- zinc-blende InP: an independent-particle absorption spectrum (r²SCAN+rVV10, shifted to HSE06's gap) maximum theoretical power conversion efficiency (PCE) of a solar absorber layer 30 nm thick 8.6 %, calculated blueshift of the optical absorption onset from the electronic band gap 0.04 eV, Δn(589 nm) 0.000, optical constant n at 589 nm 3.40; vs expt.: refractive index 3.1 (approximate)
- DySb3S6 [P2_1/m]: an independent-particle absorption spectrum (r²SCAN+rVV10, shifted to HSE06's gap) (remark: 4f levels left out) maximum theoretical power conversion efficiency (PCE) of a solar absorber layer 30 nm thick 5.5 %, calculated blueshift of the optical absorption onset from the electronic band gap 0.48 eV, Δn(589 nm) 0.411, optical constant n at 589 nm 3.47
- CdSiP2 [I-42d]: an independent-particle absorption spectrum (r²SCAN+rVV10, shifted to HSE06's gap) maximum theoretical power conversion efficiency (PCE) of a solar absorber layer 30 nm thick 1.92 %, calculated blueshift of the optical absorption onset from the electronic band gap 0.73 eV, Δn(589 nm) 0.031, optical constant n at 589 nm 3.36; vs expt.: size of the birefringence 0.051 (at 2066 nm, 300 K, negative birefringence (ne < no)), refractive index 3.414 (at 632.8 nm, in the basal plane, 300 K)
- InAlN2 [Pmc21]: an independent-particle absorption spectrum (r²SCAN+rVV10, shifted to HSE06's gap) maximum theoretical power conversion efficiency (PCE) of a solar absorber layer 30 nm thick 2.26 %, calculated blueshift of the optical absorption onset from the electronic band gap 0.07 eV, Δn(589 nm) 0.050, optical constant n at 589 nm 2.37
- MnInAlS4 [R3m]: an independent-particle absorption spectrum (r²SCAN+rVV10, shifted to HSE06's gap) maximum theoretical power conversion efficiency (PCE) of a solar absorber layer 30 nm thick 2.18 %, calculated blueshift of the optical absorption onset from the electronic band gap 0.77 eV, Δn(589 nm) 0.220, optical constant n at 589 nm 2.54